Computed values

At the r2SCAN on r2SCAN+rVV10 geometries level, a surface Al atom (bonded to 3 O, and to C of the adsorbate; 0.5 Å above the adsorbate-free surface's top heavy atom; one of 2 alike) beside intact adsorbed MgCp2 on bare α-Al2O3(0001) (coverage 0.73 per nm²) (remark: partly dissociated, with a bond stretched by over 18%) shows a ground-state q_Bader(Al) of 2.44 e and a q_Bader(Al) with the core hole (hole charge included) of 2.74 e. According to rev-vdW-DF2, the reaction Rh(cod)(Cp)* → Rh(cyclo[CH2CH2CHCHCH2CHCHCH])(Cp)* + H* on Rh(111) precovered with 7.6 O per nm² (1.57 nm² cell, cod: 1,5-cyclooctadiene) (remark: this method missed its lab check on clean surfaces' barriers; the layer rearranges into a higher form than its reference, and a lower one may exist; the search may have missed a lower arrangement of the layer) has a reaction barrier measured from the adsorbed reactant of 0.73 eV and a ΔE_a,app (covered − clean), with gas-phase reference states of 0.17 eV. At the ωB97M-V/SMD//B3LYP-D4 with 12 explicit outer waters and a learned potential's vibrations level, the aqueous conversion of [MoO2(C3H3O4)(OH)(H2O)] (octahedral, singlet, ligand bound by 2 carboxyl O, protonated at carboxyl O) to [MoO2(C3H3O4)(OH)(H2O)2] (octahedral, singlet, ligand bound by 1 carboxyl O, protonated at carboxyl O) (balanced by liquid water; ligand, in any protonation state: malonate) (remark: not checked against measurements; unsure by about 10 kJ/mol) shows a standard-state Gibbs free energy change (25 °C) of 3.0 kJ mol⁻¹. According to PBEsol ΔSCF on r2SCAN+rVV10 geometries, a surface Hf atom (bonded to 6 O, and to Cl of the adsorbate; 3.1 Å below the adsorbate-free surface's top heavy atom) beside intact adsorbed SiCl4 on amorphous HfO2 with 6.7 OH groups/nm² (coverage 0.84 per nm²) (remark: its lab check passed, but had no case like this; one small patch, and a learned potential made the glass; at best metastable, as a reacted form is lower; less sure for a transition metal in a compound) has a Hf 4f7/2 BE shift from the substrate signal of 0.51 eV. At the PBEsol ΔSCF on r2SCAN+rVV10 geometries level, an N atom (bonded to 2 O) of intact adsorbed NO2 on clean Cu(111) (coverage 1.14 per nm²) shows a N 1s core-level binding energy relative to E_F (calibrated against one experimental peak) of 400.62 eV. At the ωB97M-V/SMD//B3LYP-D4 level, the oxidation of the Si-Si bond in the silicon cluster model Si(SiH3)F2-SiH3 by aqueous H2O2/HF (3 further explicit waters, etchant at 1 mol/L, its parts already together, multistep oxidation) (remark: this method missed its lab check; the change with temperature is unreliable) shows an activation free energy at 80 °C (largest rise from the reactants or any earlier minimum) of 79.7 kJ mol⁻¹ and a log10 of the Eyring rate constant per bond (s⁻¹) at 80 °C and 1 M preassociated etchant of 1.1. According to r2SCAN+rVV10, C2F4 adsorbed on silanol-terminated α-cristobalite SiO2(101), 4.9 single (non-geminal) silanols per nm² (coverage 0.61 per nm², intact) (remark: this method missed its lab check; at best metastable, as a reacted form is lower in r2SCAN+rVV10) has a ΔE_ads (negative means binding) of -0.35 eV. According to ωB97M-V/C-PCM//B3LYP-D4, the aqueous cleavage of the Ga-O bond of Ga(OH)2(H2O)-OIn(OH)2(H2O) (a cluster model of an oxide of In, Ga, Zn or Sn, such as IGZO or ITO) by F⁻ (3 further explicit waters, etchant at 1 mol/L, a path on which the metal first binds the new group) (remark: this method missed its lab check; the metal has fewer neighbors than in many solids, so may react far more easily than its film; the metal may hold too few waters; ωB97M-V's barriers on metals are below measured ones; forms with a further bridge, which can be much lower, were left out) has an activation free energy at 25 °C (largest rise from the reactants or any earlier minimum) of 26.8 kJ mol⁻¹ and a per-bond log10 TST rate (rate in s⁻¹) for 1 M etchant at T = 25 °C of 8.1. According to r2SCAN-D4//ωB97X-D3(BJ), dissociative electron attachment to gas-phase RuH2(CO)2 yielding H⁻ and RuH(CO)2 (remark: not checked against measurements) has a 0 K thermochemical limit for the reaction of 2.26 eV. According to DFT-LDA, rutile TiO2 with 1 Si for Ti in 8 formula units ((001) film at -2% biaxial strain, space group C2/m) (remark: not checked against measurements) has a ΔE_strain relative to the unstrained structure of 29.2 meV per formula unit and an in-plane stress (σ_xx + σ_yy)/2 (tensile positive) of -8.3 GPa. According to r2SCAN meta-GGA, clean, atomically flat CsCl-type NiAl(211) surface (primitive surface cell) (remark: not checked against measurements) has an interband reflection probability of electrons of 0.16. According to HSE06 hybrid DFT, an O vacancy with added N near the interface of monoclinic HfO2(001) on amorphous SiO2 (0.2 Å into the monoclinic HfO2 from interface 1) (remark: one site in one model; includes a wider rearrangement of the stack; this method missed its lab check) has a trap energy above the monoclinic HfO2 valence band, +2/+1 transition of 2.05 eV and a trap energy above the monoclinic HfO2 valence band, +1/-1 transition of 2.59 eV.